Simulation summary

Compound & Space group & Case & Functional & Theoretical E_gap [eV] \\
\hline
SrCaTi4O10 & P1 & -1% biaxial strain in the (100) plane & HSE12 & 5.12 \\
TaNb2MoCo8 & No. 156 & at 2.5 GPa & PBEsol & 0.00 \\